Simulation summary

## (110) NaAlSe₂ surface in I4/mcm
DFT (r2SCAN) results
valence band maximum below the vacuum level: 4.41 eV

## TmAgW2O8 in P2/c, (010) surface
DFT (r2SCAN) results
remark: 4f levels left out
valence band maximum below the vacuum level: 6.38 eV

## (0001) MgBr₂ surface in P-3m1
r²SCAN+rVV10 results
valence band maximum below the vacuum level: 7.73 eV

## (10-4) Hg₂Mo₂O₇ surface in P2/c
DFT (r2SCAN) results
valence band maximum below the vacuum level: 7.13 eV